Calculated properties

At the PBEsol level, the (110) surface of scandium titanium oxide (ScTiO) (space group P4/nmm, No. 129) (6.6 Å thick film) shows a density of states within about 0.2 eV of the Fermi level of 0.849 states/eV per atom. At the BEEF-vdW level, the (10$\bar{1}$0) surface of Er-Ni-Al compound ErNiAl (space group P$\bar{6}$2m, No. 189) (6.0 Å thick film) shows a work function of 3.07 eV. At the HSE06 level, a neutral Ta-on-Al antisite in Ta2Ir2AlSb (space group Fdd2) (24-atom cell) shows a computed widest gap near the Fermi level of 0.436 eV and a computed gap between filled and empty levels of 0.000 eV. At the r2SCAN level, a Va$_{\mathrm{O}}^{0}$ center in lanthanum copper oxide (LaCu$_{7}$O$_{12}$) (space group Im$\bar{3}$, No. 204) (40 atoms per supercell) shows a mean outward shift of the defect site's first shell of neighbours of 0.042 Å and a largest shift of a host atom of 0.149 Å.